Computed values

PBEsol run on Ga4CaO7 [#15], neutral O-site vacancy (site 1 of 4), 24-atom supercell, referenced to the pure elements (remark: doubtful: it includes the strain energy of another functional's geometry) finished: E_form = 4.1 eV
r2SCAN+rVV10 run on NiPtGeSi [#11], neutral Pt-site vacancy, 32-atom supercell, referenced to the pure elements (remark: doubtful: it includes the strain energy of another functional's geometry) finished: E_form = 2.5 eV
PBE+D3(BJ) run on InGa3Se2S2 [P3m1], neutral S-on-Se antisite (next to 3 In), 32-atom cell, from the pure elements finished: E_form = -0.4 eV
r²SCAN run on Mo8ZrHf3 [#160], neutral Mo-site vacancy (site 2 of 4), 36-atom supercell, referenced to the pure elements (remark: doubtful: it includes the strain energy of another functional's geometry) finished: E_form = 3.2 eV
PET-MAD-S 1.6 (machine-learned potential) run on GaInBAs3 [#156], neutral interstitial Ga, 24-atom supercell, referenced to the pure elements finished: E_form = 1.5 eV
revPBE run on TiSiC2 [#1], neutral Si-site vacancy (site 2 of 4), 48-atom supercell, referenced to the pure elements (remark: doubtful: it includes the strain energy of another functional's geometry) finished: E_form = 5.0 eV
MACE-MPA-0+D3(BJ) (machine-learned potential) run on ZrHf3O8 [#121], neutral interstitial Zr, 24-atom supercell, referenced to the pure elements finished: E_form = 4.6 eV
PBE run on Nb2InC MAX phase [P63/mmc], neutral N interstitial, 32-atom cell, from the pure elements finished: E_form = 1.3 eV
MACE-MPA-0 (machine-learned potential) run on Sn2Ge5Si5 [#6], neutral H interstitial defect, 24-atom supercell, referenced to the pure elements finished: E_form = 0.9 eV
SevenNet-0 (machine-learned potential) run on NbHfN2 [#156], neutral N-site vacancy, 36-atom supercell, referenced to the pure elements finished: E_form = 2.7 eV
LDA run on GeBi2Sb2Te7 [#156], neutral Sb-site vacancy (site 1 of 2), 36-atom supercell, referenced to the pure elements (remark: doubtful: it includes the strain energy of another functional's geometry) finished: E_form = 2.4 eV
WC run on NiVSi [#216], neutral vanadium-on-Ni antisite, 24-atom supercell, referenced to the pure elements (remark: doubtful: it includes the strain energy of another functional's geometry) finished: E_form = 0.7 eV
MACE-MPA-0+D3(BJ) (machine-learned potential) run on Ge3N4 (germanium nitride) [#220], neutral interstitial N, 28-atom cell, Ge-rich growth conditions finished: E_form = 3.6 eV
MACE-MPA-0+D3(BJ) (machine-learned potential) run on AlY2Sc2N5 [#160], neutral Sc-site vacancy (site 1 of 2), 30-atom supercell, referenced to the pure elements finished: E_form = 9.3 eV
PBEsol run on ScMgB4 [#47], neutral B-site vacancy (site 1 of 2), 24-atom supercell, referenced to the pure elements finished: E_form = 3.3 eV
PBEsol run on SnZrBa2O6 [#225], neutral Sn-on-Zr antisite, 40-atom supercell, referenced to the pure elements (remark: doubtful: it includes the strain energy of another functional's geometry) finished: E_form = 5.6 eV
PBE+D3(BJ) run on Mo3WS7Se [#156], neutral Mo-on-W antisite, 48-atom supercell, referenced to the pure elements finished: E_form = -0.2 eV
PBE run on SiO2 (silica) [#182], neutral O-site vacancy (site 1 of 2), 36-atom cell, O-rich growth conditions finished: E_form = 5.1 eV
vdW-DF-cx run on ZrTi3N4 [Cmmm], neutral B interstitial, 32-atom cell, from the pure elements (remark: doubtful: it includes the strain energy of another functional's geometry) finished: E_form = 4.0 eV
LDA run on WNbTe4 [#187], neutral Te-site vacancy (next to 3 Nb), 24-atom supercell, referenced to the pure elements (remark: doubtful: it includes the strain energy of another functional's geometry) finished: E_form = 2.2 eV
PBEsol run on Mg6S3SeTe2 [#25], neutral Mg-site vacancy (site 5 of 6), 24-atom supercell, referenced to the pure elements finished: E_form = 5.4 eV
PET-MAD-S 1.6 (machine-learned potential) run on Si3CGe2 [#156], neutral F interstitial defect, 24-atom supercell, referenced to the pure elements finished: E_form = -3.3 eV
PBE run on GeSi3O8 [#10], neutral interstitial O, 48-atom supercell, referenced to the pure elements finished: E_form = 4.7 eV
PBEsol run on NbWS4, neutral Nb vacancy in a sheet, 36-atom cell, from the pure elements (remark: doubtful: it includes the strain energy of another functional's geometry) finished: E_form = 7.0 eV
MACE-MPA-0 (machine-learned potential) run on HfTiO4 (hafnium titanate) [#7], neutral H interstitial defect, 24-atom supercell, referenced to the pure elements finished: E_form = -0.1 eV
r²SCAN run on Pb6SiO8 [P63mc], neutral Si-on-Pb antisite (site 1 of 2), 30-atom cell, from the pure elements (remark: doubtful: it includes the strain energy of another functional's geometry) finished: E_form = -0.7 eV
PBE run on BaHfS3 (barium hafnium sulfide) [#221], neutral Hf-site vacancy, 40-atom supercell, referenced to the pure elements (remark: doubtful) finished: E_form = 7.9 eV
SCAN run on HfZrO4 (HZO) [#115], neutral Zr-on-Hf antisite, 24-atom supercell, referenced to the pure elements (remark: doubtful: it includes the strain energy of another functional's geometry) finished: E_form = 0.1 eV
PBEsol run on ZnMgSi2N4 [#7], neutral Mg-site vacancy, 32-atom supercell, referenced to the pure elements finished: E_form = 6.4 eV
SevenNet-0 (machine-learned potential) run on PdIr2 [#139], neutral Ir-site vacancy, 27-atom cell, Pd-rich growth conditions finished: E_form = 1.6 eV
PET-OMat-S (machine-learned potential) run on MoSSe [#187], neutral Se-site vacancy, 24-atom supercell, referenced to the pure elements (remark: doubtful: it includes the strain energy of another functional's geometry) finished: E_form = 2.7 eV
PET-OMat-S (machine-learned potential) run on In5AlP6 [P3m1], neutral P vacancy (site 3 of 6), 36-atom cell, from the pure elements finished: E_form = 3.3 eV